Rb4RhTeCl12 (P4/mmm)
functional: DFT-r2SCAN
Curie temperature: 24 K
spin wave stiffness: 152 meV Å²
exchange stiffness: 0.10 pJ/m

RbSb2Po4 (P-1), hydrogen interstitial defect
functional: DD-RSH-CAM
remark: further charges may be stable
transition level above valence band (+1/-1): 0.38 eV
transition level below conduction band (+1/-1): 0.05 eV

Bi4Te3Se3 (Cm), holes
functional: r2SCAN with spin–orbit coupling
remark: The undoped crystal's own electrons and holes change the coefficient by 10 μV/K or more up to 10¹⁸ per cm³ at 300 K, up to 10¹⁹ at 600 K and up to 10²⁰ at 900 K, and the second set's often at heavier doping and lower temperature too. Those values, of which some even have their sign reversed, hang on the gap, and on giving electrons and holes the same relaxation time. r2SCAN usually makes a gap too narrow. HSE06 gives these bands a gap of 0.21 eV
highest power factor over relaxation time (900 K): 46 ×10¹⁰ W/(m K² s)

antimony phosphate (SbPO4) (P2_1/m), tin at the antimony position, optimal growth conditions for forming the defect
functional: r2SCAN+rVV10 with HSE06 band edges
formation energy with Fermi level in mid gap: 0.54 eV